Calculated properties

Formula & Method & Remark & Electronic density of states near the Fermi level (within about 0.4 eV) [states/eV per atom] \\
\hline
purple plague (AuAl2) & DFT-LDA & doubtful & 0.339 \\